Calculated properties

Task: estimate the PW91 result for Au [Im-3m] (remark: doubtful).
Answer: density of states within about 0.2 eV of the Fermi level 0.281 states/eV per atom

Q: What does r2SCAN meta-GGA give for PbCr2SiO6 [P4mm]?
A: The density of states within about 0.2 eV of the Fermi level is 0.323 states/eV per atom, the spin polarisation near the Fermi level is 100 % and the largest spin moment on one atom is 2.390 μB.

Task: estimate the r2SCAN meta-GGA result for Ta2Nb2CN3 [Cm, no. 8] (uniaxially strained by +3% along [100]).
Answer: density of states within about 0.2 eV of the Fermi level 0.309 states/eV per atom, energy relative to the unstrained cell 8.507 meV/atom and uniaxial stress, positive in tension 8.131 GPa

Task: estimate the r2SCAN meta-GGA result for ThBi [Pm-3m, no. 221].
Answer: density of states within about 0.2 eV of the Fermi level 1.003 states/eV per atom and mean Fermi velocity 4.026 10⁵ m/s

Q: What does GFN1-xTB (tight binding) give for GeSi4C4Sn [P3m1]?
A: The density of states within about 0.2 eV of the Fermi level is 0.315 states/eV per atom.

Task: estimate the DFT-LDA result for Mg2Bi [P-6m2].
Answer: density of states within about 0.2 eV of the Fermi level 0.500 states/eV per atom, mean Fermi velocity 9.077 10⁵ m/s and energy relative to the P6/mmm structure -48.14 meV/atom

Q: What does r2SCAN meta-GGA give for MnRuP2 [P21/m, no. 11] ((100) biaxial strain, ε = -3%)?
A: The density of states within about 0.2 eV of the Fermi level is 0.301 states/eV per atom.

Task: estimate the DFT-LDA result for hcp Fe [P63/mmc] (+2.25% biaxial strain in the (10-10) plane, other dimensions held) (remark: doubtful).
Answer: density of states within about 0.2 eV of the Fermi level 1.353 states/eV per atom and mean Fermi velocity 3.449 10⁵ m/s

Q: What does r2SCAN meta-GGA give for anti-CdI2-type dititanium oxide?
A: The density of states within about 0.2 eV of the Fermi level is 0.321 states/eV per atom and the mean Fermi velocity is 4.206 10⁵ m/s.

Q: What does DFT (PBEsol) give for NbRu2Pt [Fm-3m]?
A: The density of states within about 0.2 eV of the Fermi level is 1.325 states/eV per atom and the mean Fermi velocity is 3.226 10⁵ m/s.

Task: estimate the SCAN result for simple cubic tin (under 4 GPa).
Answer: density of states within about 0.2 eV of the Fermi level 0.503 states/eV per atom and mean Fermi velocity 14.10 10⁵ m/s

Task: estimate the r2SCAN meta-GGA result for L12 AgAu3 (+1.5% equibiaxial strain in (001), other strain components zero).
Answer: density of states within about 0.2 eV of the Fermi level 0.268 states/eV per atom, mean Fermi velocity 10.48 10⁵ m/s, energy relative to the unstrained cell 6.691 meV/atom and mean in-plane stress, positive in tension 3.926 GPa

Q: What does DFT (PBEsol) give for HfZrN2 [P4/mmm, no. 123]?
A: The density of states within about 0.2 eV of the Fermi level is 0.306 states/eV per atom and the mean Fermi velocity is 10.19 10⁵ m/s.

Task: estimate the DFT (PBEsol) result for ZrTiIr4 [F-43m, no. 216] (under 10 GPa).
Answer: density of states within about 0.2 eV of the Fermi level 1.037 states/eV per atom

Q: What does r²SCAN+rVV10 give for La2CrNiO6 [R-3, no. 148]?
A: The density of states within about 0.2 eV of the Fermi level is 0.522 states/eV per atom, the spin polarisation near the Fermi level is 100 % and the largest spin moment on one atom is 2.339 μB.

Q: What does DFT (PBE) give for Ni3Fe [R-3m, no. 166] ((0001) biaxial strain, ε = +1%)?
A: The density of states within about 0.2 eV of the Fermi level is 1.195 states/eV per atom, the mean Fermi velocity is 2.710 10⁵ m/s, the spin polarisation near the Fermi level is -68.43 % and the largest spin moment on one atom is 2.501 μB.
As measured, unstrained Ni3Fe (Cu3Au type, Pm-3m) has an ordered moment of 2.99 μB (for Fe, ordered state).

Task: estimate the r2SCAN meta-GGA result for Ni2GaAl2 [P3m1].
Answer: density of states within about 0.2 eV of the Fermi level 0.244 states/eV per atom

Q: What does DFT (PBEsol) give for In2AlN2As [P3m1]?
A: The density of states within about 0.2 eV of the Fermi level is 0.214 states/eV per atom.

Q: What does revTPSS give for Cu2TiPd [P4/mmm, no. 123] (keeping the Cu2ZrPd lattice)?
A: The density of states within about 0.2 eV of the Fermi level is 1.144 states/eV per atom and the mean Fermi velocity is 2.473 10⁵ m/s.

Task: estimate the DFT (PBE) result for Zr3CN [R3c, no. 161] ((0001) biaxial strain, ε = +3.6%).
Answer: density of states within about 0.2 eV of the Fermi level 0.817 states/eV per atom, energy relative to the unstrained cell 43.56 meV/atom and mean in-plane stress, positive in tension 12.22 GPa

Q: What does LDA+SOC give for YBr [P-3m1]?
A: The density of states within about 0.2 eV of the Fermi level is 1.375 states/eV per atom and the mean Fermi velocity is 2.028 10⁵ m/s.

Task: estimate the DFT (PBEsol) result for CuCo2MnGe2 [P-3m1, no. 164].
Answer: density of states within about 0.2 eV of the Fermi level 0.795 states/eV per atom, spin polarisation near the Fermi level -18.35 % and largest spin moment on one atom 2.822 μB

Q: What does r2SCAN meta-GGA give for AlP [Fm-3m] (on the lattice of AlAs)?
A: The density of states within about 0.2 eV of the Fermi level is 0.355 states/eV per atom and the mean Fermi velocity is 6.153 10⁵ m/s.

Task: estimate the DFT (PBEsol) result for rock-salt NbC [Fm-3m].
Answer: density of states within about 0.2 eV of the Fermi level 0.362 states/eV per atom, mean Fermi velocity 8.189 10⁵ m/s, Drude plasma energy (mean over directions) 7.581 eV and resistivity times mean free path, ρλ (mean over directions) 7.068 10⁻¹⁶ Ω m²

Task: estimate the DFT (PBE) result for PtRu3 [R-3m, no. 166] (keeping the PtNi3 lattice).
Answer: density of states within about 0.2 eV of the Fermi level 0.831 states/eV per atom and mean Fermi velocity 6.244 10⁵ m/s

Q: What does DFT (PBE) give for HfTi3Si4 [Pmmm, no. 47]?
A: The density of states within about 0.2 eV of the Fermi level is 0.551 states/eV per atom.

Task: estimate the rev-vdW-DF2 result for Ti2CN [R-3m, no. 166].
Answer: density of states within about 0.2 eV of the Fermi level 0.332 states/eV per atom and mean Fermi velocity 5.992 10⁵ m/s

Q: What does DFT (PBEsol) give for ZrWC2 [P-6m2] (-1.2% uniaxial strain along [1-100])?
A: The density of states within about 0.2 eV of the Fermi level is 0.641 states/eV per atom, the mean Fermi velocity is 3.143 10⁵ m/s, the energy relative to the unstrained cell is 2.243 meV/atom and the uniaxial stress, positive in tension is -5.034 GPa.

Task: estimate the DFT (PBE) result for PdFe [P-6m2, no. 187].
Answer: density of states within about 0.2 eV of the Fermi level 0.878 states/eV per atom, mean Fermi velocity 3.465 10⁵ m/s, spin polarisation near the Fermi level -68.36 % and largest spin moment on one atom 2.816 μB
Experimentally, PdFe (CuAuI type, P4/mmm) has an ordered moment of 2.85 μB (for Fe).

Q: What does DFT-LDA give for Cd2Bi [P6/mmm, no. 191] (remark: doubtful)?
A: The density of states within about 0.2 eV of the Fermi level is 0.555 states/eV per atom.

Q: What does DFT-LDA give for NiAgCu4 [Cm, no. 8]?
A: The density of states within about 0.2 eV of the Fermi level is 0.416 states/eV per atom.

Task: estimate the rev-vdW-DF2 result for GeIn2S2Te2 [R3m, no. 160].
Answer: density of states within about 0.2 eV of the Fermi level 0.515 states/eV per atom